Calculated properties

formula & symmetry & case & method & result \\
\hline
tetragonal Hf₂Pd₂Cu₂InGa & P-4m2 & neutral In_Ga, 32-atom supercell & r2SCAN & average outward relaxation of the first-neighbor shell around the defect 0.076 angstrom; maximum host-atom displacement 0.080 angstrom \\
cubic ScAgZnAl & F-43m & (110)-oriented surface, 4.5 Å thin film & r2SCAN & γ_surf 1.26 J m⁻² \\